compound, case, method, TS Ir···C distance (bond cleavage) [Å], modulus of the imaginary harmonic frequency of the transition structure on a rigid slab [cm⁻¹], "Q_ads^TS (Bader, net) [e]", "ZPE correction to E_a,fwd [eV]"
the reaction Ir(hfac)(CO)2* → Ir(hfac)(CO)* + CO* on Ir(211) precovered with 5.5 H per nm², "1.82 nm² cell, hfac: hexafluoroacetylacetonate", rev-vdW-DF2, 2.35, 152, -0.65, -0.01